1. bilayer of a-Al2O3 on top of a-In3GaZn2O8, In atom (bonded to 5 O at 2.20 to 2.46 Å and 1 Al at 2.89 Å; 1.8 Å from the defect's centre; 1.0 Å into the amorphous In3GaZn2O8 from the interface) at an O vacancy (charge 0; 0.6 Å into the amorphous In3GaZn2O8 from the interface) in a stack: HSE06 (remark: one small model of the interface) q_In (IAO, ground state) 0.81 e
2. bilayer of a-HfO2 on top of a-In3GaZn2O8, In atom (bonded to 5 O at 2.09 to 2.25 Å; 2.4 Å from the defect's centre; 0.5 Å into the amorphous In3GaZn2O8 from the interface) at an O vacancy with added 2 H (charge +4; 2.1 Å into the amorphous In3GaZn2O8 from the interface) in a stack: HSE06 (remark: one small model of the interface; includes a wider rearrangement of the stack; the passivant doesn't stay bonded at the defect) q_In (IAO, ground state) 1.17 e